Calculated properties

Calculations on K2ZnSnBi2 (P3m1) with HSE06 (remark: doubtful: the cell is unstable against strain in DFT) yield an elastic constant C11 of 47.01 GPa, an elastic constant C12 of 18.24 GPa, an elastic constant C13 of 7.44 GPa, an elastic constant C33 of 29.40 GPa and an elastic constant C44 of -11.74 GPa.
With PBEsol, we obtain for Rb2PbCl6 (P-3m1) an elastic constant C11 of 29.00 GPa, an elastic constant C12 of 10.20 GPa, an elastic constant C13 of 3.18 GPa, an elastic constant C33 of 12.60 GPa and an elastic constant C44 of -0.35 GPa.
With optB88-vdW, we obtain for PbZn3Te4 (P-43m, cubic) an elastic constant C11 of 44.20 GPa, an elastic constant C12 of 31.10 GPa and a Poisson's ratio (Hill average) of 0.477.
With PET-OMat-S (machine-learned potential), we obtain for Sc2MoAl5 (I4mm) (remark: doubtful: the cell is unstable against strain in DFT) an elastic constant C11 of 108.6 GPa, an elastic constant C12 of 113.5 GPa, an elastic constant C13 of 68.88 GPa, an elastic constant C33 of 165.7 GPa and an elastic constant C44 of 10.98 GPa.
Calculations on Zr3V2Zn (P4/mmm) with HISS (remark: not the ground state; doubtful) yield an elastic constant C11 of 25.25 GPa, an elastic constant C12 of 245.7 GPa, an elastic constant C13 of 90.64 GPa, an elastic constant C33 of 159.6 GPa and an elastic constant C44 of -1.20 GPa.
Calculations on ZrTiW2Si2 (P4mm, tetragonal) with PBEsol (remark: doubtful: the cell is unstable against strain in DFT) yield an elastic constant C11 of 203.2 GPa, an elastic constant C12 of 270.8 GPa, an elastic constant C13 of 101.0 GPa, an elastic constant C33 of 383.1 GPa and an elastic constant C44 of 69.94 GPa.
Calculations on CdSiN2 (R-3m, rhombohedral) with PBEsol (remark: doubtful: the cell is unstable against strain in DFT) yield an elastic constant C11 of 100.5 GPa, an elastic constant C12 of 53.35 GPa, an elastic constant C13 of 77.12 GPa, an elastic constant C33 of 263.2 GPa and an elastic constant C44 of -28.16 GPa.
Calculations on Tl2ZnF4 (I4/mmm, tetragonal) with PET-MAD-S 1.6 (machine-learned potential) yield an elastic constant C11 of 75.72 GPa, an elastic constant C12 of 30.81 GPa, an elastic constant C13 of 28.99 GPa, an elastic constant C33 of 62.58 GPa and an elastic constant C44 of -0.57 GPa.
Calculations on Zr2Ag3 (P4/nmm, tetragonal) with MACE-MPA-0 (machine-learned potential) yield an elastic constant C11 of 96.04 GPa, an elastic constant C12 of 110.8 GPa, an elastic constant C13 of 102.9 GPa, an elastic constant C33 of 128.4 GPa and an elastic constant C44 of 56.70 GPa.
Calculations on Bi3FeO (Pm-3m, cubic) with MACE-MPA-0 (machine-learned potential) (remark: not the ground state) yield an elastic constant C11 of 100.2 GPa, an elastic constant C12 of 67.69 GPa and an elastic constant C44 of -2.36 GPa.
With PET-OMat-S (machine-learned potential), we obtain for Ba3MgO4 (P63/mmc) (remark: doubtful: the cell is unstable against strain in DFT) an elastic constant C11 of -26.44 GPa, an elastic constant C12 of 203.2 GPa, an elastic constant C13 of 30.50 GPa, an elastic constant C33 of 168.6 GPa and an elastic constant C44 of 22.10 GPa.
Calculations on SrTi2C2 (I4/mmm) with MACE-MPA-0 (machine-learned potential) yield an elastic constant C11 of 121.3 GPa, an elastic constant C12 of 41.15 GPa, an elastic constant C13 of 13.54 GPa, an elastic constant C33 of 71.34 GPa and an elastic constant C44 of -13.79 GPa.
With PBEsol, we obtain for ScZr2Zn (I-4m2) (remark: doubtful: the cell is unstable against strain in DFT) an elastic constant C11 of 87.23 GPa, an elastic constant C12 of 115.6 GPa, an elastic constant C13 of 62.63 GPa, an elastic constant C33 of 136.2 GPa and an elastic constant C44 of 44.17 GPa.
Calculations on Cd2PbS2Te (I-4m2) with SevenNet-l3i5 (machine-learned potential) (remark: doubtful: the cell is unstable against strain in DFT) yield an elastic constant C11 of 55.15 GPa, an elastic constant C12 of 28.27 GPa, an elastic constant C13 of 36.51 GPa, an elastic constant C33 of 48.75 GPa and an elastic constant C44 of -10.53 GPa.
Calculations on ZnTiIrGa (F-43m, cubic) with PBEsol (remark: doubtful: the cell is unstable against strain in DFT) yield an elastic constant C11 of 168.9 GPa, an elastic constant C12 of 192.4 GPa and an elastic constant C44 of 99.04 GPa.
Calculations on PtIrSi (P4/nmm, tetragonal) with MACE-MPA-0 (machine-learned potential) yield an elastic constant C11 of 296.0 GPa, an elastic constant C12 of 175.1 GPa, an elastic constant C13 of 179.7 GPa, an elastic constant C33 of 342.1 GPa and an elastic constant C44 of -22.01 GPa.
With PBEsol, we obtain for Zr4C3N (P4/mmm, tetragonal) (remark: doubtful: two programs disagree under PBEsol) an elastic constant C11 of 475.4 GPa and an elastic constant C33 of 510.6 GPa.
Calculations on NaBrF2 (P63/mmc, hexagonal) with HSE06 (remark: doubtful: the cell is unstable against strain in DFT) yield an elastic constant C11 of 36.89 GPa, an elastic constant C12 of 12.74 GPa, an elastic constant C13 of 18.87 GPa, an elastic constant C33 of 71.36 GPa and an elastic constant C44 of -2.76 GPa.
Calculations on CsIBr2 (P63/mmc, hexagonal) with SevenNet-l3i5 (machine-learned potential) yield an elastic constant C11 of 5.94 GPa, an elastic constant C12 of 3.77 GPa, an elastic constant C13 of 4.87 GPa, an elastic constant C33 of 9.44 GPa and an elastic constant C44 of 0.21 GPa.
With EAM (force field), we obtain for WTaCu2 (P-6m2) (remark: doubtful: the cell is unstable against strain in DFT) an elastic constant C11 of 110.6 GPa, an elastic constant C12 of 220.0 GPa, an elastic constant C13 of 59.90 GPa, an elastic constant C33 of 221.5 GPa and an elastic constant C44 of 28.71 GPa.
Calculations on Fe4Pt5 (I4/mmm, tetragonal) with r²SCAN (remark: doubtful: the cell is unstable against strain in DFT) yield an elastic constant C11 of 202.3 GPa, an elastic constant C12 of 266.8 GPa, an elastic constant C13 of 180.5 GPa, an elastic constant C33 of 254.9 GPa and an elastic constant C44 of -570.5 GPa.
Calculations on KAg2CuO2 (I4/mmm, tetragonal) with SevenNet-l3i5 (machine-learned potential) (remark: doubtful: the cell is unstable against strain in DFT) yield an elastic constant C11 of 77.19 GPa, an elastic constant C12 of 69.72 GPa, an elastic constant C13 of 37.44 GPa, an elastic constant C33 of 74.37 GPa and an elastic constant C44 of -12.08 GPa.
Calculations on Y2ScSi6 (P6/mmm, hexagonal) with PBEsol yield an elastic constant C11 of 119.2 GPa, an elastic constant C12 of 121.8 GPa, an elastic constant C13 of 57.83 GPa, an elastic constant C33 of 131.4 GPa and an elastic constant C44 of 42.82 GPa.
With SevenNet-0 (machine-learned potential), we obtain for ZnNi2Sb (Fm-3m, cubic) an elastic constant C11 of 121.4 GPa, an elastic constant C12 of 126.0 GPa and an elastic constant C44 of 15.54 GPa.
With vdW-DF2, we obtain for NaAlS2 (R-3m) (remark: doubtful: the cell is unstable against strain in DFT) an elastic constant C11 of 85.49 GPa, an elastic constant C12 of 29.91 GPa, an elastic constant C13 of 10.60 GPa, an elastic constant C33 of 159.4 GPa and an elastic constant C44 of -18.37 GPa.
Calculations on Fe2RuZn3 (P4/mmm, tetragonal) with SevenNet-l3i5 (machine-learned potential) (remark: doubtful: it relaxed to a cell whose proportions differ from the given one's by over 8%) yield an elastic constant C11 of 157.1 GPa, an elastic constant C12 of 189.1 GPa, an elastic constant C13 of 141.7 GPa, an elastic constant C33 of 329.4 GPa and an elastic constant C44 of 71.72 GPa.
With PET-MAD-S 1.6 (machine-learned potential), we obtain for MgIn2PbCl6 (R3, rhombohedral) an elastic constant C11 of 34.03 GPa, an elastic constant C12 of 31.12 GPa, an elastic constant C13 of 16.98 GPa, an elastic constant C33 of 19.33 GPa and an elastic constant C44 of 5.02 GPa.
Calculations on ZrTi3O2S2 (P3m1, trigonal) with SevenNet-0 (machine-learned potential) (remark: doubtful: it relaxed to a cell whose proportions differ from the given one's by over 8%) yield an elastic constant C11 of 146.0 GPa, an elastic constant C12 of 121.6 GPa, an elastic constant C13 of 154.4 GPa, an elastic constant C33 of 220.2 GPa and an elastic constant C44 of 11.04 GPa.
With PET-MAD-S 1.6 (machine-learned potential), we obtain for RbBa2O6At (R-3, rhombohedral) an elastic constant C11 of 96.52 GPa, an elastic constant C12 of 51.20 GPa, an elastic constant C13 of 35.07 GPa, an elastic constant C33 of 83.05 GPa and an elastic constant C44 of 5.85 GPa.
With optB88-vdW, we obtain for ordered Ga0.5Al0.5Bi (I-42d, tetragonal) an elastic constant C11 of 54.70 GPa, an elastic constant C12 of 26.69 GPa, an elastic constant C13 of 26.68 GPa, an elastic constant C33 of 55.09 GPa and an elastic constant C44 of 25.89 GPa.
Calculations on Zr2GeSnO8 (I-4, tetragonal) with PET-MAD-S 1.6 (machine-learned potential) (remark: doubtful: the cell is unstable against strain in DFT) yield an elastic constant C11 of -66.03 GPa, an elastic constant C12 of 626.8 GPa, an elastic constant C13 of 116.2 GPa, an elastic constant C33 of 317.4 GPa and an elastic constant C44 of 7.44 GPa.
With SOGGA, we obtain for LiAgO (F-43m, cubic) (remark: doubtful: the cell is unstable against strain in DFT) an elastic constant C11 of 136.8 GPa, an elastic constant C12 of 62.77 GPa and an elastic constant C44 of -354.1 GPa.